Q: What does r2SCAN+rVV10 give for an orthorhombic (Pca2_1) Hf0.5Zr0.5O2(001) ferroelectric capacitor with Mo(110) electrodes at zero bias (8 cation planes thick, ordered alloy, bcc Mo strained to fit the film, single domain, polarization counted from cubic fluorite, with Ge in place of all the outermost cations at its top interface, polarized away from the top interface, at the interface that the polarization points away from) (remark: not checked against measurements; an interface reacted; the film became distorted at an interface; the film reconstructed here)?
A: The d(outermost film cations–first electrode plane) is 2.52 Å, the Δz_buckling (first electrode layer) is 0.46 Å, the total Bader charge in the interface-side half of the electrode slab is 7.03 e/nm², the ⟨q_Bader⟩ of the film's outermost O atoms is -1.05 e and the height of the film's outermost O atom relative to its last cation plane is 1.35 Å.

Task: estimate the r2SCAN+rVV10 result for a shorted capacitor of polar (Pca21) Hf0.5Zr0.5O2 (111) between Ir(111) electrodes (6 cation planes thick, ordered alloy, fcc Ir strained to fit the film, abrupt single-domain model, polarization counted from cubic fluorite, with 1 O removed for each outermost cation at its top interface, polarized toward the top interface, at the interface that the polarization points toward) (remark: not checked against measurements).
Answer: d(outermost film cations–first electrode plane) 2.24 Å, Δz_buckling (first electrode layer) 0.47 Å and total Bader charge in the interface-side half of the electrode slab -7.85 e/nm²